Calculated properties

Cd4Zn3Te7 [Imm2], neutral Cu interstitial, 28-atom host supercell, chemical potentials taken from the elemental phases by r2SCAN (remark: doubtful) -> formation energy E_f 2.10 eV